Calculated properties

MoVSe<sub>2</sub>Te<sub>2</sub> (Pm), atomically thin sheet, 1 ML; r2SCAN+rVV10; near-Fermi-level density of states (DOS, window half-width ≈ 0.2 eV) 0.411 states/eV per atom; spin polarization near E<sub>F</sub> -39.51 %; maximum local spin moment 1.091 Bohr magnetons